Q: What does optB86b-vdW give for Ca2Ag2Ni7Au (Pm) (remark: doubtful: it includes the strain energy of another functional's geometry)?
A: The enthalpy of formation is -0.14 eV/atom.

Q: What does DFT (LDA) give for VF3Cl (Pm-3m) (remark: doubtful)?
A: The enthalpy of formation is -2.09 eV/atom.

Q: What does PET-OMat-S (machine-learned potential) give for NbIrSi (F-43m)?
A: The enthalpy of formation is -0.71 eV/atom.

Q: What does r²SCAN+rVV10 give for MoMnAs (P-43m)?
A: The enthalpy of formation is 0.15 eV/atom.

Q: What does DFT (r2SCAN) give for In4SeS (R-3m)?
A: The enthalpy of formation is -0.38 eV/atom.

Task: estimate the DFT (PBEsol) result for V2MoAl (P4_2/mmc).
Answer: enthalpy of formation -0.17 eV/atom

Task: estimate the DFT (LDA) result for Al2SbBi (P-4m2).
Answer: enthalpy of formation -0.05 eV/atom

Q: What does hybrid DFT (HSE06) give for GdNi4Ga2Al (R-3m)?
A: The enthalpy of formation is -0.53 eV/atom.

Q: What does SCAN+rVV10 give for Ga2Ti2O7 (C2/m)?
A: The enthalpy of formation is -2.73 eV/atom.

Q: What does vdW-DF give for RuCo4Ni (Amm2) (remark: doubtful: it includes the strain energy of another functional's geometry)?
A: The enthalpy of formation is 0.14 eV/atom.

Q: What does DFT (PBEsol) give for Mg2NbSb3 (Cmcm)?
A: The enthalpy of formation is -0.11 eV/atom.

Q: What does r²SCAN+rVV10 give for C3H5ClN2Se (P2_1/c)?
A: The enthalpy of formation is -0.14 eV/atom.

Q: What does SevenNet-0 (machine-learned potential) give for B2Al2NP3 (P3m1)?
A: The enthalpy of formation is -0.45 eV/atom.

Task: estimate the PET-OMAD-S (machine-learned potential) result for MgCdZn4Te6 (P3m1).
Answer: enthalpy of formation -0.45 eV/atom

Q: What does hybrid DFT (HSE06) give for Ca3Re2O7 (I4/mmm) (remark: doubtful: it includes the strain energy of another functional's geometry)?
A: The enthalpy of formation is -2.07 eV/atom.

Q: What does PET-OMat-S (machine-learned potential) give for In3Ga5As7Sb (Pm)?
A: The enthalpy of formation is -0.23 eV/atom.